Calculated properties

## cubic BaSrHfTiO6 (F-43m, No. 216), neutral Sr(Ba), 40-atom supercell, elemental reference states
DFT (PBEsol) results
remark: doubtful: it includes the strain energy of another functional's geometry
E_form: 0.15 eV

## Ga2TeSe, neutral Te(Ga) (next to 1 Ga and 3 Te) in a sheet, 36-atom supercell, elemental reference states
PET-OMat-S (machine-learned potential) results
E_form: 2.12 eV

## Ti2WAl9 (P4/mmm), neutral Al vacancy (site 1 of 4), 24-atom cell, from the pure elements
DFT (PBEsol) results
E_form: 1.01 eV

## orthorhombic TiVO4 (Cmmm, No. 65), neutral H(i), 24-atom supercell, elemental reference states
r2SCAN meta-GGA results
remark: doubtful: it includes the strain energy of another functional's geometry
E_form: -0.24 eV

## Ga4Se3S (R3m), neutral Ga-on-Se antisite (site 2 of 3), 32-atom cell, from the pure elements
PET-OMat-S+D3(BJ) (machine-learned potential) results
E_form: 2.96 eV

## hexagonal TaW3Se8 (P-6m2, No. 187), neutral Se(W) (site 2 of 2), 36-atom supercell, elemental reference states
rev-vdW-DF2 results
remark: doubtful: it includes the strain energy of another functional's geometry
E_form: 4.59 eV

## monoclinic SnSi4Ge5 (Cm, No. 8), neutral Sn(Si) (site 4 of 4), 30-atom supercell, elemental reference states
DFT (PBE) results
E_form: 0.21 eV

## monoclinic W3MoS2Se6 (Cm, No. 8), neutral Mo(i), 24-atom supercell, elemental reference states
MACE-MPA-0 (machine-learned potential) results
remark: doubtful: it includes the strain energy of another functional's geometry
E_form: 2.73 eV

## hexagonal tantalum carbide (P6_3mc, No. 186), neutral V(C) (site 1 of 2), 32-atom host supercell, Ta-rich regime
PET-MAD-S 1.6 (machine-learned potential) results
E_form: 1.48 eV

## Cu2GaScO4 (P-3m1), neutral O vacancy (next to 1 Cu), 32-atom cell, from the pure elements
MACE-MPA-0 (machine-learned potential) results
E_form: 5.71 eV

## tetragonal tungsten(VI) oxide (P4/mmm, No. 123), neutral O(i), 32-atom supercell at +2% equibiaxial strain parallel to (001), O-rich growth conditions
WC results
remark: doubtful: it includes the strain energy of another functional's geometry
E_form: 2.90 eV

## monoclinic Mo4S5Se3 (Pm, No. 6), neutral Se(S) (site 4 of 5), 24-atom supercell, elemental reference states
PBE+D3(BJ) results
E_form: 0.49 eV

## monoclinic NbW2MoSi8 (P2/m, No. 10), neutral V(W) (site 1 of 2), 24-atom supercell, elemental reference states
PET-OMat-S (machine-learned potential) results
E_form: 3.68 eV

## monoclinic Ba2Pd7Hg3O14 (C2/m, No. 12), neutral Hg(i), 26-atom supercell, elemental reference states
DFT (PBE) results
E_form: 2.13 eV

## hexagonal Cu6GaSn (P-6m2, No. 187), neutral H(i), 24-atom supercell, elemental reference states
vdW-DF-cx results
remark: doubtful: it includes the strain energy of another functional's geometry
E_form: 0.45 eV

## KNaTe (Pnma), neutral Te vacancy, 24-atom cell, from the pure elements
MACE-MPA-0 (machine-learned potential) results
E_form: 3.51 eV

## CsCl-type SiRu, neutral V(Ru), 32-atom host supercell, Ru-rich regime
DFT (PBE) results
remark: doubtful: it includes the strain energy of another functional's geometry
E_form: 1.93 eV

## ScInSiGeO7 (P1), neutral O vacancy (site 6 of 7), 33-atom cell, from the pure elements
SevenNet-0 (machine-learned potential) results
E_form: 5.66 eV

## monoclinic Mo4SeS7 (Cm, No. 8), neutral V(S) (site 4 of 7), 24-atom supercell, elemental reference states
optB88-vdW results
remark: doubtful: it includes the strain energy of another functional's geometry
E_form: 3.13 eV

## monoclinic CdZn4S5 (Cm, No. 8), neutral V(S) (site 1 of 5), 30-atom supercell, elemental reference states
DFT (PBE) results
E_form: 1.75 eV

## tetragonal Sr3Zr3Mg2 (P-4m2, No. 115), neutral V(Sr) (14-fold site), 32-atom supercell, elemental reference states
PET-MAD-S 1.6 (machine-learned potential) results
E_form: 0.40 eV

## wurtzite silicon carbide, neutral V(C), 36-atom supercell at +1.5% equibiaxial strain parallel to (0001), C-rich growth conditions
PBE+D3 results
remark: doubtful: it includes the strain energy of another functional's geometry
E_form: 5.12 eV

## cubic ZIS (Fd-3m, No. 227), neutral Zn(In), 28-atom supercell, elemental reference states
PBE+D3(BJ) results
remark: doubtful: it includes the strain energy of another functional's geometry
E_form: 1.35 eV

## wurtzite CdO (P63mc), neutral Xe interstitial, 36-atom cell, O-rich
DFT (PBEsol) results
E_form: 3.82 eV